DFT results

- YRh$_4$Ge$_2$ in P4$_2$/mnm: HSE06 mean density of states in a window of roughly ±0.4 eV centred on E$_F$ 0.447 states/eV per atom
- Sr$_2$RuRhSi$_2$ in P$\bar{4}$m2, germanium substitutional on silicon, x_Ge = 25%: rev-vdW-DF2 mean density of states in a window of roughly ±0.4 eV centred on E$_F$ 0.533 states/eV per atom
- MnPdNi$_2$ in P4/mmm, neutral interstitial carbon, 32 atoms per supercell: PBEsol mean density of states in a window of roughly ±0.4 eV centred on E$_F$ 0.988 states/eV per atom, spin polarisation in the vicinity of the Fermi level 10.31 %, net spin magnetization integrated over the cell 36.3 Bohr magnetons, largest on-site spin moment 3.428 Bohr magnetons
- In$_4$N$_3$P in P3m1, neutral nitrogen vacancy (site 3 of 3), 32 atoms per supercell: HSE06 mean density of states in a window of roughly ±0.4 eV centred on E$_F$ 0.123 states/eV per atom
- TaNb$_4$C$_5$ in R$\bar{3}$m: PBEsol mean density of states in a window of roughly ±0.4 eV centred on E$_F$ 0.351 states/eV per atom
- Pt$_2$B in P6$_3$/mmc, titanium substitutional on platinum, 1 of 16 replaced: AM05 mean density of states in a window of roughly ±0.4 eV centred on E$_F$ 0.511 states/eV per atom
- Sn4S5Te3 in P3m1, Cl substituting for S (site 4 of 5), 1 in 15: revTPSS mean density of states in a window of roughly ±0.4 eV centred on E$_F$ 0.375 states/eV per atom
- Ca2RuNiGe2 in P-4m2, neutral Ge-on-Ru antisite, 24-atom cell: HISS mean density of states in a window of roughly ±0.4 eV centred on E$_F$ 0.364 states/eV per atom